DFT results

GGA-PBEsol gives orthorhombic ordered Ga0.25Al0.75As (Amm2) a lattice constant a of 4.014 Å, a lattice constant b of 8.022 Å, a lattice constant c of 11.33 Å, a density of 4.100 g/cm³, a mean distance to the nearest neighbour of 2.455 Å and a shortest distance from Ga to its first shell of neighbours of 2.457 Å.
r²SCAN gives trigonal germanium carbide (GeC) (P3m1) (biaxially strained by -1.5% in the (0001) plane) a lattice constant a of 3.178 Å, a lattice constant c of 13.26 Å, a density of 6.062 g/cm³, a mean distance to the nearest neighbour of 1.954 Å, a shortest distance from Ge to its first shell of neighbours of 1.954 Å and a longest distance from Ge to its first shell of neighbours of 1.982 Å.
GGA-PBEsol gives hexagonal CuTi (P-6m2) a lattice constant a of 2.649 Å, a lattice constant c of 4.527 Å, a density of 6.725 g/cm³, a mean distance to the nearest neighbour of 2.649 Å and a shortest distance from Cu to another atom of 2.649 Å. When CuTi (amorphous) is measured, the density is 6.25 g/cm³.
GGA-PBEsol gives rhombohedral Cl3Cs2I3Tl2 (R3m) (biaxially strained by -1% in the (0001) plane) a lattice constant a of 8.213 Å, a lattice constant c of 20.34 Å, a density of 4.870 g/cm³, a mean distance to the nearest neighbour of 2.986 Å, a shortest distance from I to its first shell of neighbours of 2.922 Å and a longest distance from I to its first shell of neighbours of 3.298 Å.
r²SCAN gives orthorhombic Co5NbRuTa (Pmm2) (under 7.5 GPa pressure) a lattice constant a of 3.612 Å, a lattice constant b of 3.627 Å, a lattice constant c of 7.253 Å, a density of 11.70 g/cm³, a mean distance to the nearest neighbour of 2.531 Å and a shortest distance from Nb to its first shell of neighbours of 2.526 Å.
r²SCAN gives HfZrMo4N6 (P312) (-0.5% biaxial strain in the (0001) plane) a lattice constant a of 5.034 Å, a lattice constant c of 5.766 Å, a density of 9.681 g/cm³, a mean distance to the nearest neighbour of 2.193 Å, a shortest distance from Zr to its first shell of neighbours of 2.252 Å and a longest distance from Zr to its first shell of neighbours of 2.252 Å.
r²SCAN predicts that Sn3C2Ge (P63mc) (-0.75% biaxial strain in the (0001) plane) has a lattice constant a of 3.756 Å, a lattice constant c of 19.26 Å, a density of 6.392 g/cm³, a mean distance to the nearest neighbour of 2.267 Å, a shortest distance from Sn to its first shell of neighbours of 2.199 Å and a longest distance from Sn to its first shell of neighbours of 2.268 Å.
r²SCAN+D3(BJ) predicts that orthorhombic BrNNb (Pmn21) (uniaxial [100] strain of +1.5%) has a lattice constant a of 3.289 Å, a lattice constant b of 7.931 Å, a lattice constant c of 4.932 Å, a density of 4.822 g/cm³, a mean distance to the nearest neighbour of 2.131 Å and a shortest distance from N to its first shell of neighbours of 1.864 Å.
r²SCAN gives rhombohedral CdCs2O6SSe (R3m) (under 1.5 GPa pressure) a lattice constant a of 5.725 Å, a lattice constant c of 20.55 Å, a density of 4.998 g/cm³, a mean distance to the nearest neighbour of 1.958 Å, a shortest distance from S to its first shell of neighbours of 1.540 Å and a longest distance from S to its first shell of neighbours of 1.540 Å.
GGA-PBE predicts that orthorhombic tantalum pentoxide (Ta2O5) (Cmmm) (uniaxial [010] strain of -1%) has a lattice constant a of 3.893 Å, a lattice constant b of 13.02 Å, a lattice constant c of 3.891 Å, a density of 7.443 g/cm³, a mean distance to the nearest neighbour of 1.947 Å and a shortest distance from Ta to its first shell of neighbours of 1.907 Å. As measured, unstrained Ta2O5 (phase not stated) has a density of 8.2 g/cm³ (given as specific gravity).
r²SCAN gives rhombohedral CdPbTe2 (R-3m) a lattice constant a of 4.460 Å, a lattice constant c of 21.85 Å, a density of 7.607 g/cm³, a mean distance to the nearest neighbour of 3.111 Å, a shortest distance from Te to its first shell of neighbours of 3.065 Å and a longest distance from Te to its first shell of neighbours of 3.248 Å.
GGA-PBE gives IrCo (Pm) (-2% biaxial strain in the (010) plane) a lattice constant a of 4.480 Å, a lattice constant b of 2.699 Å, a lattice constant c of 6.237 Å, a density of 16.59 g/cm³, a mean distance to the nearest neighbour of 2.506 Å and a shortest distance from Co to its first shell of neighbours of 2.470 Å.
GGA-PBEsol gives cubic La2MnNiS6 (Fm-3m) (under 7.5 GPa pressure) a lattice constant a of 8.838 Å, a density of 5.617 g/cm³, a mean distance to the nearest neighbour of 2.382 Å, a shortest distance from Ni to its first shell of neighbours of 2.192 Å, a longest distance from Ni to its first shell of neighbours of 2.192 Å and a change in volume of -6.283 %.
GGA-PBEsol predicts that hexagonal AlCrN2Ti4 (P-6m2) (uniaxial [0001] strain of +0.5%) has a lattice constant a of 2.932 Å, a lattice constant c of 13.49 Å, a density of 4.937 g/cm³, a mean distance to the nearest neighbour of 2.237 Å, a shortest distance from Cr to its first shell of neighbours of 2.721 Å and a longest distance from Cr to its first shell of neighbours of 2.932 Å.
GGA-PBE gives monoclinic Ga7P4Sb3 (Cm) (biaxially strained by -1.5% in the (001) plane) a lattice constant a of 13.42 Å, a lattice constant b of 4.047 Å, a lattice constant c of 12.39 Å, a density of 4.849 g/cm³, a mean distance to the nearest neighbour of 2.432 Å and a shortest distance from Sb to its first shell of neighbours of 2.595 Å.
GGA-PBEsol predicts that full-Heusler AlMn2V (remark: doubtful) has a lattice constant a of 5.742 Å, a density of 6.590 g/cm³ and a mean distance to the nearest neighbour of 2.486 Å. When AlMn2V (Fm-3m) is measured, a = 5.874 Å (L21, 298 K).
PBE+U gives monoclinic FeO5PbV (C2/m) a lattice constant a of 11.01 Å, a lattice constant b of 5.710 Å, a lattice constant c of 7.762 Å and a β of the conventional cell of 103.4 °.
GGA-PBE gives rhombohedral Co11Ge5Mn2V2 (R-3m) a lattice constant a of 4.062 Å and a lattice constant c of 49.68 Å.
GGA-PBEsol gives AsTe (Fm-3m) (-1% biaxial strain in the (111) plane) a lattice constant a of 5.827 Å, a density of 6.800 g/cm³, a mean distance to the nearest neighbour of 2.914 Å, a shortest distance from As to its first shell of neighbours of 2.914 Å, a longest distance from As to its first shell of neighbours of 2.914 Å and a strain normal to the (111) plane of 1.522 %.
r²SCAN gives AgIn (P3m1) (+2.4% biaxial strain in the (0001) plane) a lattice constant a of 3.296 Å, a lattice constant c of 18.27 Å, a density of 8.603 g/cm³, a mean distance to the nearest neighbour of 2.922 Å, a shortest distance from In to its first shell of neighbours of 2.939 Å and a longest distance from In to its first shell of neighbours of 3.296 Å.
rev-vdW-DF2 gives rhombohedral Bi2Ge2Te5 (R3m) (biaxially strained by +2.25% in the (0001) plane) a lattice constant a of 4.379 Å, a lattice constant c of 53.06 Å, a density of 6.790 g/cm³, a mean distance to the nearest neighbour of 3.004 Å, a shortest distance from Ge to its first shell of neighbours of 2.868 Å and a longest distance from Ge to its first shell of neighbours of 2.876 Å. When unstrained Bi2Ge2Te5 (trigonal, P-3m1) is measured, the density is 7.244 g/cm³ (calculated from lattice parameters).
PBE+D3(BJ) predicts that monoclinic AlB2N2P (Cm) (uniaxial [001] strain of -0.5%) has a lattice constant a of 10.82 Å, a lattice constant b of 2.903 Å, a lattice constant c of 4.824 Å, a density of 2.380 g/cm³, a mean distance to the nearest neighbour of 1.591 Å and a shortest distance from Al to its first shell of neighbours of 1.792 Å.
GGA-PBE predicts that monoclinic AlGaSe3 (C2/m) (biaxially strained by -1% in the (001) plane) has a lattice constant a of 16.28 Å, a lattice constant b of 3.819 Å, a lattice constant c of 7.499 Å, a density of 4.870 g/cm³, a mean distance to the nearest neighbour of 2.464 Å and a shortest distance from Al to its first shell of neighbours of 2.529 Å.
GGA-PBEsol predicts that monoclinic As2Ga5In2Sb5 (Cm) has a lattice constant a of 18.73 Å, a lattice constant b of 4.318 Å, a lattice constant c of 10.57 Å, a density of 5.587 g/cm³, a mean distance to the nearest neighbour of 2.584 Å and a β of the conventional cell of 111.7 °.
GGA-PBEsol gives rhombohedral ordered Sn1.5Ge1.5N4 (R3) (biaxially strained by -1.6% in the (0001) plane) a lattice constant a of 9.896 Å, a lattice constant c of 6.294 Å, a density of 6.402 g/cm³, a mean distance to the nearest neighbour of 1.889 Å, a shortest distance from Sn to its first shell of neighbours of 1.983 Å and a longest distance from Sn to its first shell of neighbours of 2.038 Å.
GGA-PBE predicts that trigonal ordered Sn0.5Si0.125Ge0.375 (P3m1) has a lattice constant a of 4.350 Å, a lattice constant c of 14.30 Å, a density of 5.106 g/cm³, a mean distance to the nearest neighbour of 2.617 Å, a shortest distance from Sn to its first shell of neighbours of 2.653 Å and a longest distance from Sn to its first shell of neighbours of 2.862 Å.
r²SCAN gives C36 Laves phase Co2Nb (under 5 GPa pressure) a lattice constant a of 4.689 Å, a lattice constant c of 15.30 Å, a density of 9.611 g/cm³, a mean distance to the nearest neighbour of 2.470 Å, a shortest distance from Co to its first shell of neighbours of 2.324 Å and a longest distance from Co to its first shell of neighbours of 2.365 Å. As measured, Co2Nb (C36, P63/mmc) at ambient pressure has a = 4.74, c = 15.46 Å.
r²SCAN gives monoclinic AgCu2Sn (Pm) (uniaxial [001] strain of +3.6%) a lattice constant a of 4.790 Å, a lattice constant b of 4.353 Å, a lattice constant c of 6.124 Å, a density of 9.199 g/cm³, a mean distance to the nearest neighbour of 2.668 Å and a shortest distance from Cu to its first shell of neighbours of 2.611 Å.
r²SCAN gives monoclinic ordered W0.6Mo0.4 (C2/m) (biaxially strained by +1.6% in the (001) plane) a lattice constant a of 10.17 Å, a lattice constant b of 3.215 Å, a lattice constant c of 7.110 Å, a density of 15.26 g/cm³, a mean distance to the nearest neighbour of 2.741 Å and a shortest distance from W to its first shell of neighbours of 2.740 Å.
GGA-PBE gives orthorhombic BiMn2Pb (Amm2) a lattice constant a of 4.149 Å, a lattice constant b of 3.995 Å and a lattice constant c of 10.49 Å.
GGA-PBEsol gives LiNbO3 (P21/c) a lattice constant a of 6.193 Å, a lattice constant b of 8.187 Å, a lattice constant c of 9.416 Å, a density of 4.114 g/cm³, a mean distance to the nearest neighbour of 1.903 Å and a β of the conventional cell of 90.12 °. Measurements on LiNbO3 (point group 3m, R3c) find a density of 4.7 g/cm³ (single crystal).
GGA-PBE predicts that Mg10GaBi (C2) (remark: doubtful: the k-mesh, or the interpolation on it, may be too coarse) has a lattice constant a of 10.83 Å, a lattice constant c of 9.672 Å and a β of the conventional cell of 106.6 °.